DFT results

* Bi2Sb2Se3Te3, 2D slab: LDA valence band maximum below the vacuum level 5.58 eV
* rhombohedral Hf3S3Se2Te (space group R3), 2D slab, 1 layer: HSEsol valence band maximum below the vacuum level 5.93 eV
* ZrTiSnS6, neutral zirconium on the tin site (ZrSn) in a sheet, 36-atom cell: PBEsol valence band maximum below the vacuum level 6.33 eV
* trigonal In2Al2N3P (space group P3m1), (11-20)-oriented surface, 8.5 Å film: PBEsol valence band maximum below the vacuum level 4.61 eV
* rhombohedral AsP (space group R-3m), 2D slab, 1 layer: rVV10 (remark: doubtful) valence band maximum below the vacuum level 5.67 eV
* orthorhombic LaCuO3 (space group Pbcm), (010)-oriented surface, 19.0 Å film: r2SCAN valence band maximum below the vacuum level 4.86 eV
* monoclinic Cd2P3I (space group C2/c), (010)-oriented surface, 13.9 Å film: HSEsol valence band maximum below the vacuum level 4.91 eV
* tetragonal Rb2CuAuCl2Br4 (space group I4/mmm), (100)-oriented surface, 11.1 Å film: r2SCAN valence band maximum below the vacuum level 5.97 eV
* orthorhombic MgB2C2 (space group Pnnm), (001)-oriented surface, 8.3 Å film: PBEsol+D3(BJ) valence band maximum below the vacuum level 5.12 eV
* monoclinic InGa2Te3 (space group C2/m), 2D slab, 2 layers: rev-vdW-DF2 valence band maximum below the vacuum level 5.16 eV
* NaLiBe2P2 (space group P-3m1), (11-20) surface, 5.5 Å film: PBEsol valence band maximum below the vacuum level 4.68 eV
* GaBNP (space group P3m1), (11-20) surface, 4.8 Å film: HSE06 valence band maximum below the vacuum level 5.92 eV
* orthorhombic bismuth vanadate (BiVO4) (space group Pbcn), (010)-oriented surface, 5.9 Å film: HSE06 valence band maximum below the vacuum level 8.40 eV
* monoclinic Sr4SbBr5 (space group C2/m), (010)-oriented surface, 6.9 Å film: PBEsol valence band maximum below the vacuum level 3.29 eV
* rhombohedral TaS2H (space group R3m), 2D slab, 1 layer: SCAN valence band maximum below the vacuum level 6.90 eV
* HfTi2SiC4 (space group P3m1), (11-20) surface, 8.4 Å film: PBEsol valence band maximum below the vacuum level 3.80 eV